Within HSE06+D3(BJ), a 2D slab of TaMo3ReS10 (Cm, No. 8) (2 layers) (remark: doubtful) is found to have an ionisation energy of 5.47 eV.